When the aqueous conversion of [Ce(C6H5O3)(H2O)6]²⁺ (dodecahedral, doublet, ligand bound by 1 carbonyl O and 1 phenolic O) to [Ce(C6H5O3)(H2O)7]²⁺ (capped square antiprismatic, doublet, ligand bound by 1 carbonyl O and 1 phenolic O) (balanced by liquid water; ligand, in any protonation state: maltolate) is calculated with LC-ωPBE-D3(BJ)/SMD//B3LYP-D4 with no outer waters (remark: not checked against measurements), the Gibbs energy change under standard-state conditions at 25 °C is 9.7 kJ/mol.
When a Si dangling bond (backed by two Si and one O) near the interface of SiO2 on Si(001) under 1.5% biaxial compression (0.7 Å into the Si from interface 2, total charge 0, reaction: Si• + H2 → Si-H + H) is calculated with DFT-r2SCAN (remark: one path at one site in one model; the same calculation in HSE06 missed its lab check), the reaction energy from isolated reactants to isolated products is 1.34 eV.
When C_O with added H near the a-HfO2/a-InGaZnO4 interface (in the amorphous InGaZnO4, 1.0 Å away from interface 2) is calculated with DFT-r2SCAN (remark: one site in one model; one charge is only metastable; the glass itself may hold the carrier; the passivant doesn't stay bonded at the defect; includes a wider rearrangement of the stack; the same calculation in HSE06 missed its lab check), the E(+4/+3) − E_V, with E_V of amorphous InGaZnO4 is 1.66 eV.
We ran r2SCAN+rVV10 on rescaled rev-vdW-DF2 geometries on Nb-doped stepped Mo(321) (one dopant atom on the Mo site 4.0 Å below the surface) (remark: the same calculation in rev-vdW-DF2 missed its lab check on pure metals) and found that its Nb_Mo defect formation energy with chemical potentials from solid Nb and solid Mo is -0.41 eV.
When Rh(CH2CHCH2)(CO)2* → Rh(CO)2* + CH2CHCH2* on CH3CH(CH2)CH3-precovered (2.0 nm⁻²) Al/Rh-terminated RhAl(110) (slab cell with a surface area of 1.01 nm²) is calculated with harmonic transition-state theory on r2SCAN+rVV10//rev-vdW-DF2 (remark: the same calculation in rev-vdW-DF2 missed its lab check on clean surfaces' barriers; the layer rearranges into a higher form than its reference, and a lower one may exist; may be too fast, as any rise to the separated fragments isn't counted), the log10(k_1/s⁻¹), forward step, T = 200 °C is 6.4, the log10(k_1/s⁻¹), forward step, T = 300 °C is 7.6, the log10(k_1/s⁻¹), forward step, T = 400 °C is 8.5 and the common logarithm of the reaction probability per surface collision from the gas phase at 300 °C, layer blocking not included is 0.0.
When a nearest-neighbor Ca_Ga–Be_Ga pair in hexagonal gallium nitride (charge -1, spin 1/2, about C1 symmetry, nucleus: Ga with 4 N at 1.92 to 1.96 Å, 1.96 Å from the atom with the most spin) is calculated with DD-PBE0 on HSE06 geometries (remark: the sign means little, as η is near 1), the nuclear quadrupole coupling constant (NQCC) of gallium-69 is -12.5 MHz.
When the reaction N2H4* → 2 NH2* on Rh(211) precovered with 1.7 (MeCp) per nm² (slab cell with a surface area of 1.78 nm²) is calculated with r2SCAN+rVV10//rev-vdW-DF2 (remark: the same calculation in rev-vdW-DF2 missed its lab check on clean surfaces' barriers; the layer has a lower arrangement that the search missed; the slab's lower magnetic state isn't used; the clean surface's cell may differ in width), the transition-state destabilisation relative to the clean surface, both energies referenced to the gas (positive = less stable) is 0.33 eV.
When an O atom (bonded to 1 Ga and 2 Zn; 3.03 Å from the defect) at an O vacancy (charge 0; the missing O was bonded to 4 Zn; nearest metals Zn at 1.6 Å, Zn at 1.8 Å, Zn at 1.9 Å, Zn at 2.6 Å and Ga at 3.5 Å) in amorphous phase of In-Ga-Zn-O with 1:3:6 cation stoichiometry is calculated with LAK on r2SCAN geometries (remark: such values missed their lab check; a learned potential made the glass), the nuclear quadrupole coupling constant C_Q of ¹⁷O is 4.45 MHz.
When 5-layer MoS2 in the AbA–BcB–CaC–AbA–BaB stacking order (bottom to top) (atomic planes listed from the bottom, A/B/C for anions and a/b/c for cations) is calculated with rev-vdW-DF2 (remark: not checked against measurements; this method probably binds layers somewhat too strongly), the areal binding energy per interlayer interface is 22.69 meV Å⁻².
We ran rev-vdW-DF2 on solid C19H46N3SbSi3 (SMILES CC(C)(C)[N]1[Sb]2[N](C(C)(C)C)[Si](C)(C)C([Si]1(C)C)[Si](C)(C)[N]2C(C)(C)C) (molecular solid crystallizing in P21/c, primitive cell containing 4 formula units) and found that its ρ_calc is 1.365 g/cm^3 and its lattice parameter along the unique axis is 10.814 Å.
We ran HSE06 ΔSCF on an N atom (bonded to 1 N at 1.49 Å, 2 Si at 1.81 to 1.88 Å and 1 Al at 1.97 Å; bonded to the added Al; 2.7 Å into the amorphous Si3N4 from the interface) at a Si dangling bond (backed by three N) with Al in place of the Si (charge +2; 1.4 Å into the amorphous Si3N4 from the interface) in a stack of SiO2/Si3N4 interface (remark: atoms' shifts narrowly missed their lab check; one small model of the interface; atoms move off their sites) and found that its N 1s core-level shift relative to the same atom in the defect-free structure is 3.85 eV.
We ran DFT-r2SCAN on In at the coincidence interface of Mo(110) with Si-terminated 3C-SiC(111) (one solute atom per 0.84 nm², matched at 6:5 surface cells, rotated by 19.5°, SiC strained by 2.3% and 0.2%) (remark: not checked against measurements; an idealized interface, with no sites tried inside the SiC; includes a transfer of charge that parted faces wouldn't have) and found that its surface segregation energy, substitutional solute in bulk Mo to the SiC fracture surface, negative if bound is -2.23 eV.
When the reaction SiH3N(CH3)2* → N(CH3)2* + SiH3* on Si-terminated Mo3Si(110) precovered with 3.7 PF3 per nm² (1.35 nm² cell) is calculated with harmonic transition-state theory on r2SCAN+rVV10//rev-vdW-DF2 (remark: the same calculation in rev-vdW-DF2 missed its lab check on clean surfaces' barriers; may be too fast, as any rise to the separated fragments isn't counted), the common logarithm of the reaction probability per surface collision from the gas phase at 300 °C, layer blocking not included is -5.0.
We ran HSE06 on r2SCAN geometries on an O atom (bonded to 3 In and 1 Ga; 3.46 Å from the defect) at an O vacancy holding two H (charge +2; as one H on metal and a hydroxyl; the missing O was bonded to 2 In and 2 Ga; nearest metals Ga at 1.7 Å, In at 2.3 Å, In at 2.4 Å, Ga at 2.6 Å and In at 3.5 Å) in amorphous phase of In-Ga-Zn-O with 3:2:1 cation stoichiometry (remark: such values missed their lab check; a learned potential made the glass) and found that its nuclear quadrupole coupling constant C_Q of ¹⁷O is 3.03 MHz.
We ran r2SCAN+rVV10 on the band of the bend of CH bonded to two C and Ir (mixed with the C-C stretch of CH2 bonded to two C; the 5th highest in wavenumber of 8 such; 2 modes per cell) at the reacting site after the step O-H* + Ir(EtCp)(cod) → O-Ir(cod)* + EtCpH (cod = 1,5-cyclooctadiene) on OH-terminated α-cristobalite SiO2(101) with 4.9 single Si-OH groups per nm² (1.6 nm² per periodic cell) (remark: not checked against measurements; the product may have lower forms) and found that its IR band intensity per simulation cell (electric field along the surface normal) is 0.6 km/mol.
We ran ωB97X-D3(BJ) on the gas-phase reaction MoOCl4 + Si(OH)3(Si(OH)3) → MoO(Si(OH)3)Cl3 + SiCl(OH)3 (second reactant: a molecular model of an oxygen vacancy, which is an Si-Si bond; surface modeled: silica) (remark: a species has a lower, rearranged form) and found that its length of the newly formed Mo–Si bond in the first product is 2.60 Å, its Mayer bond order of the new Mo-Si bond in the first product is 0.75 and its Hirshfeld charge of Mo in the first product is 0.68 e.